Simulation summary

| Crystal | Space group | Theory | Remark | Top optical phonon [cm⁻¹] |
|---|---|---|---|---|
| TiV5Mn4 | #123 | PET-OMat-S (machine-learned potential) | without LO-TO splitting | 358 |
| CaBi2O4 | #43 | MACE-MPA-0 (machine-learned potential) | without LO-TO splitting | 559 |
| Li3YAs2 | #164 | PBEsol | without LO-TO splitting | 453 |
| Sc4Pd2AuGa | #166 | PET-OMat-S (machine-learned potential) | without LO-TO splitting | 221 |
| Pd2NiF8 | C2/m | PBEsol | not the ground state; without LO-TO splitting | 543 |
| LiRuO3 | #167 | MACE-MPA-0 (machine-learned potential) | without LO-TO splitting | 670 |
| MgAgZn2 | #119 | PET-OMat-S (machine-learned potential) | without LO-TO splitting | 245 |
| LiTaIrAl | #216 | PET-MAD-S 1.6 (machine-learned potential) | without LO-TO splitting | 431 |
| GeGaSbSe | #156 | rVV10 | doubtful: it relaxed to a cell whose proportions differ from the given one's by over 8%; without LO-TO splitting | 266 |
| BaSrPt2Ga2 | #164 | PET-OMAD-S (machine-learned potential) | without LO-TO splitting | 201 |
| Y3Ag2In | #123 | SevenNet-l3i5 (machine-learned potential) | without LO-TO splitting | 132 |
| TiTaMo3 | #42 | PBEsol | without LO-TO splitting | 248 |